r2SCAN molecular dynamics run on bare (10-10)-oriented AlN surface, recoil ejection of Al from the surface, θ = 25° from the outward normal, φ random over open azimuths, Al with 3 Al-N surface bonds sitting 0.21 Å beneath the highest atom, ER = 15.51 eV, 0.93 nm² cell, T = 0 K, one trajectory finished: force pulling the Al back (at 6.11 fs) = 4.04 eV/Å, force pulling the Al back (at 11.86 fs) = 4.21 eV/Å, force pulling the Al back (at 18.24 fs) = 4.40 eV/Å, force pulling the Al back (at 25.38 fs) = 2.43 eV/Å, force pulling the Al back (at 34.5 fs) = 2.23 eV/Å, force pulling the Al back (at 43.03 fs) = 2.05 eV/Å